According to DFT (r2SCAN), Sr3Al10Si2 [I4/mmm] has a γ (most stable face and termination) of 0.55 J/m^2 and a work function of the most stable termination of the lowest-energy surface of 1.75 eV.

According to DFT (r2SCAN), Hf2Ta2Cu2Ge2Si4SeS [P4/nmm] has a compression modulus of 112 GPa.

According to DFT (r2SCAN), a (10-1)-oriented ScTa5C6 surface [C2/m] has a work function φ of 3.4 eV.

According to r2SCANh, orthorhombic Sb2O3 [Pccn] has a magnetic moment of 0.0 μ_B/atom.

At the DFT (r2SCAN) level, a (102)-oriented CaGa2Te4 surface [I-4] shows a surface formation energy of 0.3 J/m^2.

At the DFT (r2SCAN) level, Pt2ZnAl2Si [P-4m2] shows a shear elastic modulus of 26 GPa and a Young's modulus E of 74 GPa.

At the hybrid DFT (HSE06) level, In31NbSe32 [R3m] shows a calculated VBM–CBM gap of 0.9 eV.

At the DFT (r2SCAN) level, LiZnTaO4 [Imma] shows a calculated smallest direct gap of 2.87 eV.